Task: estimate the r2SCAN result for RbSrPO4 (space group Pnma).
Answer: mean Bader basin volume (Rb) 21.5 Å³, mean Bader basin volume (Sr) 17.1 Å³, mean Bader basin volume (P) 2.8 Å³ and mean Bader basin volume (O) 15.4 Å³